First-principles data

Task: estimate the harmonic transition-state theory on optB88-vdW//rev-vdW-DF2 result for the reaction Pt(MeCp)* + O* → Pt(cyclo[C(CH2)CHCHCHCH])* + OH* on Pt(111) (remark: the same calculation in rev-vdW-DF2 missed its lab check on barriers; the barrier may be too low, as DFT didn't follow the whole path).
Answer: log10 of the site-normalized forward rate constant in s⁻¹ at unit coverages, 200 °C 2.5, log10 of the site-normalized forward rate constant in s⁻¹ at unit coverages, 300 °C 4.2 and log10 of the site-normalized forward rate constant in s⁻¹ at unit coverages, 400 °C 5.5

Task: estimate the harmonic transition-state theory on r2SCAN+rVV10//rev-vdW-DF2 result for the surface reaction SiHCl₃* → SiCl₃* + H* on silicon-terminated tetragonal WSi₂(112) precovered with 4.0 N(CH₃)₂/nm² (1.24 nm² cell) (remark: the same calculation in rev-vdW-DF2 missed its lab check on clean surfaces' barriers; the barrier may be too low, as DFT didn't follow the whole path; may be too fast, as any rise to the separated fragments isn't counted).
Answer: log10(kf/s⁻¹) at 200 °C 2.8, log10(kf/s⁻¹) at 300 °C 4.5, log10(kf/s⁻¹) at 400 °C 5.7 and log10 γ (reaction probability per gas-phase collision with the surface, no blocking by the layer, 300 °C) -8.4

Q: What does harmonic transition-state theory on optB88-vdW//rev-vdW-DF2 give for Cl loss from AlCl₃* to give AlCl₂* and Cl* on the Al-terminated (110) facet of Al₃Ta already carrying 15.1 F adatoms per nm² (1.4 nm² cell) (remark: the same calculation in rev-vdW-DF2 missed its lab check on clean surfaces' barriers; the surface itself rearranges; the layer rearranges into a lower form than its reference; it may split as it lands; counts from the reactant's rearranged layer; the search may have missed a lower arrangement of the layer; may include a further rebuilding of the surface; may be too fast, as any rise to the separated fragments isn't counted)?
A: The log10(kf/s⁻¹) at 200 °C is 10.8, the log10(kf/s⁻¹) at 300 °C is 11.1 and the log10(kf/s⁻¹) at 400 °C is 11.3.

Task: estimate the harmonic transition-state theory on r2SCAN+rVV10//rev-vdW-DF2 result for CH₂OH_ads → HCHO_ads + H_ads on aluminum-terminated NiAl(100) (remark: the same calculation in rev-vdW-DF2 missed its lab check on barriers).
Answer: log10(kf/s⁻¹) at 200 °C 8.3, log10(kf/s⁻¹) at 300 °C 9.1, log10(kf/s⁻¹) at 400 °C 9.6 and log10 of the reverse reaction rate per site in s⁻¹ at unit coverages and 300 °C 0.2

Q: What does harmonic transition-state theory on RPBE//rev-vdW-DF2 give for the reaction Cu(P(CH3)3)(acac)* → Cu(CH3C(O)CHC(CH2)O)(P(CH3)3)* + H* on Al-terminated θ-CuAl2(001) precovered with 16.4 H per nm² (1.83 nm² cell, acac: acetylacetonate) (remark: the surface itself rearranges; a bond is so stretched that an adsorbate may be little more than its pieces; the layer rearranges into a higher form than its reference, and a lower one may exist; an adsorbed state may be short-lived; it may split as it lands; may include a further rebuilding of the surface; a lower path, on which other bonds change too, may exist; may be too fast, as any rise to the separated fragments isn't counted; the reactant is unbound in this method, so this means little)?
A: The log10(kf/s⁻¹) at 200 °C is -6.8, the log10(kf/s⁻¹) at 300 °C is -3.3 and the log10(kf/s⁻¹) at 400 °C is -0.8.

Q: What does harmonic transition-state theory on r2SCAN+rVV10//rev-vdW-DF2 give for scission of surface-bound RhCl(CO)₂ into surface-bound RhCl(CO) and CO on Rh(111) predosed with Al to 11.9 atoms/nm² (1.01 nm² cell) (remark: the same calculation in rev-vdW-DF2 missed its lab check on clean surfaces' barriers; a bond is so stretched that an adsorbate may be little more than its pieces; an adsorbed state may be short-lived; it may split as it lands; the search may have missed a lower arrangement of the layer; the slab's lower magnetic state isn't used; may be too fast, as any rise to the separated fragments isn't counted)?
A: The log10(kf/s⁻¹) at 200 °C is 5.5, the log10(kf/s⁻¹) at 300 °C is 6.8 and the log10(kf/s⁻¹) at 400 °C is 7.7.

Q: What does harmonic transition-state theory on RPBE//rev-vdW-DF2 give for the reaction Ir(EtCp)(CO)2* + O* → Ir(CO)2* + cyclo[C(CH2CH3)(O)CHCHCHCH]* on Ir(111) precovered with 7.4 O per nm² (1.61 nm² cell) (remark: the barrier may be too low, as DFT didn't follow the whole path; DFT didn't follow the whole path; may be too fast, as any rise to the separated fragments isn't counted)?
A: The log10 of the site-normalized forward rate constant in s⁻¹ at unit coverages, 200 °C is -5.8, the log10 of the site-normalized forward rate constant in s⁻¹ at unit coverages, 300 °C is -2.4 and the log10 of the site-normalized forward rate constant in s⁻¹ at unit coverages, 400 °C is -0.1.

Task: estimate the harmonic transition-state theory on rev-vdW-DF2 result for the reaction H₂* → 2 H* on Al-terminated Ni₂Al₃(101̄1) (remark: this method missed its lab check on barriers).
Answer: log10(kf/s⁻¹) at 200 °C 8.2, log10(kf/s⁻¹) at 300 °C 8.4, log10(kf/s⁻¹) at 400 °C 8.6, log10 of the reverse reaction rate per site in s⁻¹ at unit coverages and 300 °C 4.2 and log10 of the reaction probability per gas-surface collision at 300 °C -3.0

Q: What does harmonic transition-state theory on rev-vdW-DF2 give for the reaction N2O* → N2* + O* on Ru(0001) precovered with 3.1 Me-amd per nm² (1.59 nm² cell, Me-amd: N,N'-dimethylacetamidinate) (remark: this method missed its lab check on clean surfaces' barriers; the saddle has no imaginary mode on a rigid slab; the saddle is mainly another motion than the bond's breaking)?
A: The log10(kf/s⁻¹) at 200 °C is 10.5, the log10(kf/s⁻¹) at 300 °C is 10.9, the log10(kf/s⁻¹) at 400 °C is 11.2, the log10 of the reverse reaction rate per site in s⁻¹ at unit coverages and 300 °C is -14.0 and the log10 γ (reaction probability per gas-phase collision with the surface, no blocking by the layer, 300 °C) is 0.0.

Task: estimate the harmonic transition-state theory on optB88-vdW//rev-vdW-DF2 result for the surface reaction CO(ads) → C(ads) + O(ads) on Mo(321) with CO preadsorbed at a coverage of 9.0 nm⁻² (1.11 nm² cell) (remark: the same calculation in rev-vdW-DF2 missed its lab check on clean surfaces' barriers; the surface itself rearranges; the layer rearranges into a lower form than its reference; the layer has a lower arrangement that the search missed; counts from the reactant's rearranged layer; the search may have missed a lower arrangement of the layer; no saddle was found on the path).
Answer: log10(kf/s⁻¹) at 200 °C 13.0, log10(kf/s⁻¹) at 300 °C 13.1 and log10(kf/s⁻¹) at 400 °C 13.1

Q: What does harmonic transition-state theory on optB88-vdW//rev-vdW-DF2 give for the reaction CO* → C* + O* on Al-terminated RuAl(100) precovered with 11.2 CO per nm² (1.07 nm² cell) (remark: the same calculation in rev-vdW-DF2 missed its lab check on clean surfaces' barriers; the surface itself rearranges)?
A: The log10(kf/s⁻¹) at 200 °C is -14.7, the log10(kf/s⁻¹) at 300 °C is -10.6, the log10(kf/s⁻¹) at 400 °C is -7.8 and the log10 γ (reaction probability per gas-phase collision with the surface, no blocking by the layer, 300 °C) is -23.1.

Q: What does harmonic transition-state theory on RPBE//rev-vdW-DF2 give for the reaction cyclo[C(CH3)CH(Si)CHCHCH]* → (MeCp)* + Si* on Sc/Si-terminated ScSi(010) (axes c < a < b) (remark: no saddle, as the path falls straight to the products)?
A: The log10(kf/s⁻¹) at 200 °C is 10.6, the log10(kf/s⁻¹) at 300 °C is 10.9, the log10(kf/s⁻¹) at 400 °C is 11.1 and the log10 of the reverse reaction rate per site in s⁻¹ at unit coverages and 300 °C is -1.9.